Calculated properties

Task: estimate the DFT-LDA result for CuCNSe [P6₃mc].
Answer: hole eff. mass (directional harmonic avg.) 0.513 m_0

Q: What does r2SCAN+D3(BJ) give for GaScInB₂N₅ [Cm] (remark: doubtful)?
A: The hole eff. mass (directional harmonic avg.) is 0.685 m_0.